r2SCAN run on Y6SnSi2 (Immm) finished: saturation magnetisation μ_0M_s = 0.009 T, spin polarization ratio at the Fermi level = -9 %
r2SCAN run on TiCrFeGa (F-43m) finished: saturation magnetisation μ_0M_s = 0.66 T
r2SCAN+rVV10 run on Rb4Ce3VS8 (R-3m) finished: saturation magnetisation μ_0M_s = 0.13 T, spin polarization ratio at the Fermi level = 100 %
r2SCAN+U run on SrHgNiF6 (P-31c) finished: saturation magnetisation μ_0M_s = 0.17 T